DFT results

an O dangling bond (backed by one Si) near the interface of SiO2 on Si(001) (3.8 Å into the amorphous SiO2 from interface 1, total charge 0, reaction: O-H + H′2 → O-H′ + HH′) was studied in RPBE + transition-state theory with a kT/h prefactor (remark: one path at one site in one model; the reactants have a lower arrangement; the same calculation in HSE06 missed its lab check), where its log10 k<sub>f</sub> (k<sub>f</sub> in s⁻¹, ZPE-corrected) at 125 °C equals -19.3 and its log10 k<sub>f</sub> (k<sub>f</sub> in s⁻¹, ZPE-corrected) at 400 °C equals -5.9.

an unsaturated Ge bond with Ge_2Si back-bonds near the SiO<sub>2</sub>/Si<sub>0.25</sub>Ge<sub>0.75</sub>(001) interface, Si<sub>0.25</sub>Ge<sub>0.75</sub> being strain-free (0.5 Å into the Si0.25Ge0.75 from interface 2, total charge 0, reaction: Ge• + H2O → Ge-OH + H) was studied in HISS + transition-state theory with a kT/h prefactor (remark: one path at one site in one model; the released atom ends up bonded, not free; not checked against measurements), where its log10 k<sub>f</sub> (k<sub>f</sub> in s⁻¹, ZPE-corrected) at 125 °C equals -5.8, its log10 k<sub>f</sub> (k<sub>f</sub> in s⁻¹, ZPE-corrected) at 400 °C equals 2.1, its log10(k<sub>rev</sub>/s⁻¹) with zero-point energy correction at 125 °C equals 1.5 and its log10(k<sub>rev</sub>/s⁻¹) with zero-point energy correction at 400 °C equals 6.4.

a dangling bond on a Ga atom back-bonded to two As and one O, near the interface between Al<sub>2</sub>O<sub>3</sub> and GaAs(001) terminated by Ga (0.8 Å into the GaAs from interface 1, the upper cation-terminated (001) face of GaAs against Al2O3, total charge 0, reaction: Ga• + H2 → Ga-H + H) was studied in LC-ωPBE + transition-state theory with a kT/h prefactor (remark: one path at one site in one model; the released atom ends up bonded, not free; not checked against measurements), where its log10 k<sub>f</sub> (k<sub>f</sub> in s⁻¹, ZPE-corrected) at 125 °C equals 4.5, its log10 k<sub>f</sub> (k<sub>f</sub> in s⁻¹, ZPE-corrected) at 400 °C equals 8.1, its log10(k<sub>rev</sub>/s⁻¹) with zero-point energy correction at 125 °C equals -1.3 and its log10(k<sub>rev</sub>/s⁻¹) with zero-point energy correction at 400 °C equals 4.8.

an N(Si)2(Ga) dangling-bond defect near the interfaces of Si<sub>3</sub>N<sub>4</sub> with the polar faces of GaN (1.5 Å into the amorphous Si3N4 from interface 1, the Ga face, (0001), of GaN against Si3N4, total charge 0, reaction: N-H → bare N + H on a nearby anion) was studied in HISS + transition-state theory with a kT/h prefactor (remark: one path at one site in one model; not checked against measurements), where its log10 k<sub>f</sub> (k<sub>f</sub> in s⁻¹, ZPE-corrected) at 125 °C equals 8.6, its log10 k<sub>f</sub> (k<sub>f</sub> in s⁻¹, ZPE-corrected) at 400 °C equals 10.6, its log10(k<sub>rev</sub>/s⁻¹) with zero-point energy correction at 125 °C equals 9.8 and its log10(k<sub>rev</sub>/s⁻¹) with zero-point energy correction at 400 °C equals 11.3.